Simulation summary

According to LDA, Cu4In3Bi (space group Pmm2) has a calculated band gap of 0.0 eV.
According to r2SCAN, BaSrMg12Zn8 (space group P-6m2, no. 187) has a volume of 21 Å³ per atom.